Computed values

| compound | case | method | MoCl2 displacement along the outward normal at t = 159.54 fs [Å] | MoCl2 displacement along the outward normal at t = 199.58 fs [Å] | MoCl2 displacement along the outward normal at t = 242.05 fs [Å] | MoCl2 displacement along the outward normal at t = 297.26 fs [Å] |
|---|---|---|---|---|---|---|
| monolayer of MoS2 with S replaced by Cl at 2.9 per nm² | recoil ejection of MoCl2 from the surface, kick along the outward normal to the group MoCl2 as a whole with ligands that it shared with its neighbours, which has 4 Mo-S and 4 Cl-Mo bonds to the surface and whose Mo lies 1.90 Å below the highest atom, 1.40 nm² cell at 0 K, one trajectory after a recoil of 13.12 eV | r²SCAN molecular dynamics | 3.55 | 4.04 | 4.50 | 5.03 |